Calculated properties

formula; space group; case; theory; result
BaBi2O4; C2/m; -; HSE06+D3; mean lattice thermal conductivity with one isotope of each element at 300 K by the Boltzmann equation in HSE06 2.74 W/(m K)
InGa2AlO6; Pna21; temperature: 300; HSE06; "mean lattice thermal conductivity with one isotope of each element at 300 K by the Boltzmann equation in HSE06 3.04 W/(m K); share of the heat-carrying phonons' scattering that is by four-phonon collisions at 300 K by the Boltzmann equation in HSE06 12.2 %; free path beyond which half of the heat is carried at 300 K by the Boltzmann equation in HSE06 14.5 nm"
Mg3Al2Se6; R-3m; temperature: 300, grain: 1; HSE06+D3; "mean lattice thermal conductivity with one isotope of each element at 300 K by the Boltzmann equation in HSE06 6.26 W/(m K); share of the heat-carrying phonons' scattering that is by four-phonon collisions at 300 K by the Boltzmann equation in HSE06 9.4 %; free path beyond which half of the heat is carried at 300 K by the Boltzmann equation in HSE06 29.5 nm"